Calculated properties

EAM (force field) gives NiCo6Ti5(001) surface in Immm (slab thickness = 17.8 Å) a specific surface energy of 1.74 J/m^2.
GGA-PBEsol predicts that a neutral Fe-site vacancy (VFe) (site 1 of 3) in Fe7B3 in P63mc (40-atom supercell, Fe-rich conditions) has a defect formation energy of 2.50 eV.
r²SCAN predicts that RhNb8(110) surface in I4/mmm (slab thickness = 13.7 Å) has an average nearest-neighbour interatomic distance of 2.772 Å, a distance between the top and bottom atomic planes of the slab of 11.35 Å and a minimum interatomic distance of 2.724 Å.
rVV10 predicts that HgB2C8N8 in P-3m1 has a ΔH_f of 0.26 eV atom⁻¹.
HSE12 gives hexagonal ZrO(10-11) surface (slab thickness = 10.4 Å) an E_vac − E_F of 3.09 eV.
SevenNet-l3i5 (machine-learned potential) predicts that GaBi3O6(001) surface in P21/c (slab thickness = 12.2 Å) (remark: doubtful: the cells may differ in a second way, such as a distortion that only some of them made, so their differences needn't come from the stated change) has a specific surface energy of 0.56 J/m^2.
HSE06 predicts that CuNiZr4 in P4/mcc (remark: doubtful: it includes the strain energy of another functional's geometry) has a ΔH_f of -0.16 eV atom⁻¹.
HSE12 gives a neutral Y-site vacancy (VY) in Fe2Y2CSi2 in C2/m (calculated in a cell of 28 atoms) a density of states within about 0.4 eV of the Fermi energy of 0.267 states/eV per atom.